{"compound": "Hf2S2TeSe", "space_group": "P3m1, trigonal", "system": "neutral antisite Se on the Te sublattice (site 1 of 2), 36-atom supercell, referenced to the pure elements", "method": "DFT (LDA)", "remark": "doubtful: it includes the strain energy of another functional's geometry", "E_form [eV]": -0.74}
{"compound": "NaCl", "system": "(110) surface slab, roughly 8 angstroms thick", "method": "DFT-PBE", "EA [eV]": 2.04}
{"compound": "ordered NbAs0.5P0.5", "space_group": "Imm2, orthorhombic", "system": "(010)-oriented surface, t_film = 6.9 Å", "method": "DFT (LDA)", "electron work function [eV]": 4.94}
{"compound": "corundum-type In2O3", "space_group": "R-3c", "system": "(0001) surface, 4.9 Å film", "method": "PBEsol+D3(BJ)", "EA [eV]": 4.44, "measured": "In2O3 (Ia-3): electron affinity 4.45 eV"}
{"compound": "MoTiC2", "space_group": "R-3m, rhombohedral", "method": "PW91", "computed energy band gap [eV]": 0.00}
{"compound": "Ga2S3", "space_group": "R-3, rhombohedral", "system": "(11-20)-oriented surface, t_film = 6.2 Å", "method": "HSE06@PBE", "remark": "doubtful: the cells may differ in a second way, such as a distortion that only some of them made, so their differences needn't come from the stated change", "EA [eV]": 3.86}
{"compound": "NbWS2Te2", "space_group": "Cm", "method": "r2SCAN+D3(BJ)", "E_form [eV/atom]": -0.68}
{"compound": "Ag3Al", "space_group": "Pmmn", "system": "(100) surface, 4.6 Å film", "method": "DFT (LDA)", "remark": "doubtful: it includes the strain energy of another functional's geometry", "surface energy [J/m^2]": 1.26}
{"compound": "CaLaIn2", "space_group": "I4/mmm", "method": "PET-OMat-S (machine-learned potential)", "C44 [GPa]": 24.28, "ω_max(Γ) of the simulation cell [cm-1]": 171.9, "energy relative to the composition-weighted average of CaIn and LaIn in their I4/mmm forms [meV per atom]": -12.16, "polycrystalline Poisson's ratio ν (Hill average)": 0.272, "longitudinal sound speed in the polycrystalline material [km/s]": 3.518, "transverse sound velocity vt of the polycrystalline aggregate [km/s]": 1.969}
{"compound": "ordered Cs0.25Rb0.75F", "space_group": "Pm-3m, cubic", "method": "DFT (r2SCAN)", "transverse sound velocity vt of the polycrystalline aggregate [km/s]": 1.774, "Debye temperature from elastic wave velocities [K]": 205.3}
{"compound": "HfO2", "system": "(001) surface slab, roughly 13 angstroms thick", "method": "DFT-PBE", "ionisation energy [eV]": 5.89}
{"compound": "Al3Ag", "space_group": "C2/m, monoclinic", "system": "(001)-oriented surface, t_film = 14.4 Å", "method": "DFT-PBEsol", "electron work function [eV]": 4.17}